a-(Bi2O3)0.5(Ta2O5)0.5
functional: r2SCAN with HSE06's shift
remark: a learned potential made the glass
refractive index at 633 nm: 2.242

a-B0.65Al0.35O1.018N0.321
functional: r2SCAN
remark: a learned potential made the glass
static dielectric constant: 5.68

amorphous Ta50La25Nb25 oxide
functional: r2SCAN+rVV10
remark: a learned potential made the glass
density: 6.523 g/cm³
Young's modulus: 82.3 GPa
mean coordination of the cations: 6.15
mean bond length: 2.139 Å
formation energy: -3.19 eV/atom

amorphous Ge15Se85
functional: r2SCAN+rVV10
remark: a learned potential made the glass
density: 4.236 g/cm³
Young's modulus: 14.0 GPa
mean coordination: 2.30
mean bond length: 2.373 Å
formation energy: -0.0452 eV/atom

a-Si0.57Ba0.25Al0.12B0.06O0.555N0.736
functional: r2SCAN with HSE06's shift
remark: a learned potential made the glass
theoretical Tauc gap: 4.32 eV
refractive index at 633 nm: 1.857

amorphous Ta54La30Nb16 oxide
functional: r2SCAN with HSE06's shift
remark: a learned potential made the glass
theoretical Tauc gap: 4.61 eV
refractive index at 633 nm: 2.093

a-(HfO2)0.529(TiO2)0.413(La2O3)0.058
functional: r2SCAN
remark: a learned potential made the glass
static dielectric constant: 24.5

a-(SiO2)0.667(K2O)0.187(P2O5)0.147
functional: r2SCAN
remark: a learned potential made the glass
static dielectric constant: 5.03